Simulation summary

LiCdPS4 (I-4)
functional: PET-OMat-S (machine-learned potential)
volume: 24.3 A^3/atom

ZrHf<sub>2</sub>SeTe<sub>5</sub> (P3m1, #156), under 2 GPa
functional: r²SCAN+D3(BJ)
volume: 28.0 A^3/atom